{"formula": "TiMn2Al", "sg": "P4/mmm, #123", "xc": "MACE-MPA-0 (machine-learned potential)", "formation energy [eV/atom]": -0.33}